Calculated properties

r2SCAN+U gives cubic CaCu3Al2Os2O12 (Pn-3) (spin polarization neglected) an elastic shear modulus of 112 GPa and an elastic modulus of 289 GPa.
HSE06 predicts that orthorhombic NaRuO3 (Imma) has a calculated E_g of 1.1 eV.
r2SCAN gives monoclinic LaVMn2 (P21/c) a formation energy per atom of -0.1 eV atom⁻¹.
r2SCAN+rVV10 gives monoclinic Al2HfSe5 (P21/m) a mass density of 4.92 g/cm^3, an energy above the lowest-energy combination of other phases of 32 meV/atom and a cohesive energy of 4.63 eV atom⁻¹.
r2SCAN+U gives orthorhombic NiFe2SiO6 (Pbca) a magnetic moment of 0.2 μB per atom.
rev-vdW-DF2 predicts that Mo5S12 (P622) has a magnetic moment of 0.0 μB per atom.
r2SCAN gives orthorhombic MnFe2B2 (Cmmm) an incompressibility of 221 GPa.
r2SCAN+rVV10 gives triclinic GaAl2MoTe6 (P1) a formation energy per atom of -0.4 eV atom⁻¹.
r2SCAN+U predicts that orthorhombic MnAlO2(BO3) (Cmc21) has a formation energy per atom of -2.5 eV atom⁻¹.
the RPA on formation and cohesion (on r2SCAN's orbitals) predicts that hexagonal Fe3Sn has a cohesive energy in the random-phase approximation of 3.98 eV atom⁻¹.
r2SCAN gives tetragonal Ba-122(105) surface (I4/mmm) a surface energy of 0.8 J m-2.
In the lab, CoSO4 (Cmcm) shows an ordered moment of 3.3 μB (CrVO4 type, for Co). r2SCAN+U predicts that α-cobalt(II) sulfate has a max. atomic moment of 2.62 μ_B, a magnetic polarization J of 0.00 T and a FM stabilisation energy against the most favourable competing order of -7 meV per magnetic atom.
r2SCAN predicts that VCo3Pd2 (Pmmm) has a formation energy per atom of 0.0 eV atom⁻¹.
r2SCAN predicts that orthorhombic CrSi3 (Pmma) (remark: the magnetic order is undecided) has a max. atomic moment of 1.36 μ_B, a magnetic polarization J of 0.00 T, a magnitude of the spin polarisation P at the Fermi energy of 0.00 % and a FM stabilisation energy against the most favourable competing order of -2 meV per magnetic atom.
r2SCAN predicts that ScNi2Al2Si (P6/mmm) (remark: the magnetic order is undecided) has a magnetic moment of 0.0 μB per atom.
r2SCAN gives cubic Mo2Fe3Si (P4332) an incompressibility of 224 GPa.